Simulation summary

At the HSE06 on r2SCAN geometries level, the recoil ejection of GeH2 from the surface of Si₀.₅Ge₀.₅(100)-(2×1):H surface (initially one H per dimer atom) with HF added at a coverage of 1.6 nm⁻² (kick along the outward normal to the group GeH2 as a whole, which has 1 Ge-Ge and 1 Ge-Si bonds to the surface and whose Ge lies 1.34 Å below the highest atom, 1.22 nm² cell at 0 K) (remark: not checked against measurements) shows an unrelaxed binding energy of GeH₂ (cost of removal as a neutral unit, all atoms fixed) of 4.31 eV.
According to RPBE on r2SCAN geometries, the recoil ejection of F from the surface of initially bare TiN(100), then modified (N replaced by 3 F: 2.8 per nm²) (kick along the outward normal to the F atom, which has 2 F-Ti bonds to the surface and is outermost, 0.71 nm² cell at 0 K) (remark: not checked against measurements) has a neutral F removal energy at frozen geometry of 6.36 eV.
According to r2SCAN meta-GGA, the recoil ejection of SiF from the surface of Si(100)-(2×1), with one Cl on each dimer atom, then modified (Cl replaced by F: 5.1 per nm²) (kick along the outward normal to the group SiF as a whole, which has 3 Si-Si bonds to the surface and whose Si lies 1.93 Å below the highest atom, 1.18 nm² cell at 0 K) (remark: this method missed its lab check on differences between elements' cohesive energies) has an unrelaxed binding energy of SiF (cost of removal as a neutral unit, all atoms fixed) of 6.31 eV.
At the r2SCAN meta-GGA level, the recoil ejection of Br from the surface of Br-modified Mo(110) (4.8 Br nm⁻² added to the bare surface) (bromine at the very top of the slab, attached through 3 Br–Mo bonds, recoiling perpendicularly outward, 0 K, 0.84 nm² cell) (remark: this method missed its lab check on differences between elements' cohesive energies) shows a neutral Br removal energy at frozen geometry of 4.09 eV.
According to RPBE on r2SCAN geometries, the recoil ejection of Cl from the surface of initially bare Cu(100), then modified (added Cl: 1.0 per nm²) (kick along the outward normal to the Cl atom, which has 4 Cl-Cu bonds to the surface and is outermost, 1.01 nm² cell at 0 K) (remark: the same calculation in r2SCAN missed its lab check on differences between elements' cohesive energies) has a neutral Cl removal energy at frozen geometry of 2.99 eV.
According to HSE06 on r2SCAN geometries, the recoil ejection of NH4 from the surface of β-Si3N4(0001) with 6.0 NH2 and 6.0 NH per nm², then modified (added HCl: 2.7 per nm²) (kick along the outward normal to the group NH4 as a whole, which has no covalent bonds to the surface and whose N lies 1.01 Å below the highest atom, 1.50 nm² cell at 0 K) (remark: not checked against measurements; it's an ion on the surface but leaves neutral, so this includes moving an electron) has an unrelaxed binding energy of NH₄ (cost of removal as a neutral unit, all atoms fixed) of 6.17 eV.
According to PBEsol on r2SCAN geometries, the recoil ejection of SH from the surface of Ge(100)-(2×1), with one SH and one H on each dimer, and every SH on the same side of the row (center-of-mass impulse on SH along the outward normal, with its S atom 0.23 Å below the highest atom and 1 S-Ge bond to the substrate, cell area 1.28 nm², T = 0 K) (remark: the same calculation in r2SCAN missed its lab check on differences between elements' cohesive energies) has an unrelaxed binding energy of SH (cost of removal as a neutral unit, all atoms fixed) of 3.27 eV.
According to RPBE on r2SCAN geometries, the recoil ejection of AlF from the surface of fluorinated α-Al2O3(1-102), with 8.2 terminal F and 8.2 bridging F per nm² (kick along the outward normal to the group AlF as a whole with ligands that it shared with its neighbours, which has 5 Al-O and 2 F-Al bonds to the surface and whose Al lies 3.19 Å below the highest atom, 1.22 nm² cell at 0 K) (remark: not checked against measurements) has an unrelaxed binding energy of AlF (cost of removal as a neutral unit, all atoms fixed) of 12.11 eV.
According to r2SCAN+rVV10 on r2SCAN geometries, the recoil ejection of H from the surface of α-cristobalite SiO2(101) with 4.9 single silanols per nm² (H recoil perpendicular to and away from the surface, outermost site, 1 H–O surface bond, cell area 1.63 nm², 0 K) (remark: not checked against measurements) has a neutral H removal energy at frozen geometry of 5.59 eV.
According to RPBE on r2SCAN geometries, the recoil ejection of W from the surface of H-modified W(110) (14.2 H nm⁻² added to the bare surface) (kick along the outward normal to the W atom, which has 10 W-W and 3 W-H bonds to the surface and lies 1.10 Å below the highest atom, 0.85 nm² cell at 0 K) (remark: the same calculation in r2SCAN missed its lab check on differences between elements' cohesive energies; the free atom's calculated spin isn't the real one's) has a neutral W removal energy at frozen geometry of 9.33 eV.
At the r2SCAN+rVV10 on r2SCAN geometries level, the recoil ejection of O from the surface of monolayer of MoS2, then modified (S replaced by O: 0.7 per nm²) (O knocked outward at 0° to the surface normal, starting 0.54 Å below the highest atom, 3 O-Mo bonds to the substrate, 1.40 nm² supercell at 0 K) (remark: not checked against measurements) shows a neutral O removal energy at frozen geometry of 7.15 eV.
According to RPBE on r2SCAN geometries, the recoil ejection of Se from the surface of 1L-WSe₂ (selenium at the very top of the slab, attached through 3 Se–W bonds, recoiling perpendicularly outward, 0 K, 1.51 nm² cell) (remark: not checked against measurements) has a neutral Se removal energy at frozen geometry of 5.01 eV.
According to PBEsol on r2SCAN geometries, the recoil ejection of Al from the surface of uncovered NiAl(110) substrate (kick along the outward normal to the Al atom, which has 6 Al-Ni and 4 Al-Al bonds to the surface and is outermost, 0.92 nm² cell at 0 K) (remark: not checked against measurements) has a neutral Al removal energy at frozen geometry of 6.45 eV.
According to r2SCAN+rVV10 on r2SCAN geometries, the recoil ejection of O from the surface of O-modified Ru(0001) (4.0 O nm⁻² added to the bare surface) (oxygen at the very top of the slab, attached through 3 O–Ru bonds, recoiling perpendicularly outward, 0 K, 0.76 nm² cell) (remark: the same calculation in r2SCAN missed its lab check on differences between elements' cohesive energies) has a neutral O removal energy at frozen geometry of 6.25 eV.
According to r2SCAN+rVV10 on r2SCAN geometries, the recoil ejection of HfF from the surface of amorphous HfO2 with 6.7 OH per nm², then modified (OH replaced by F: 0.8 per nm²) (kick along the outward normal to the group HfF as a whole, which has 6 Hf-O bonds to the surface and whose Hf lies 1.67 Å below the highest atom, 1.19 nm² cell at 0 K) (remark: not checked against measurements; a learned potential made the glass) has an unrelaxed binding energy of HfF (cost of removal as a neutral unit, all atoms fixed) of 20.67 eV.
According to PBEsol on r2SCAN geometries, the recoil ejection of Al from the surface of uncovered RuAl(110) substrate (kick along the outward normal to the Al atom, which has 6 Al-Ru and 4 Al-Al bonds to the surface and lies 0.01 Å below the highest atom, 1.00 nm² cell at 0 K) (remark: not checked against measurements) has a neutral Al removal energy at frozen geometry of 7.46 eV.
At the RPBE on r2SCAN geometries level, the recoil ejection of Al from the surface of clean (111)-oriented aluminum surface (kick along the outward normal to the Al atom, which has 9 Al-Al bonds to the surface and is outermost, 0.83 nm² cell at 0 K) (remark: the same calculation in r2SCAN missed its lab check on differences between elements' cohesive energies) shows a neutral Al removal energy at frozen geometry of 3.64 eV.
At the HSE06 on r2SCAN geometries level, the recoil ejection of O from the surface of fluorinated monoclinic ZrO2(-111), with 18.0 F per nm² (kick along the outward normal to the O atom, which has 3 O-Zr bonds to the surface and lies 1.89 Å below the highest atom, 1.33 nm² cell at 0 K) (remark: not checked against measurements) shows a neutral O removal energy at frozen geometry of 9.22 eV.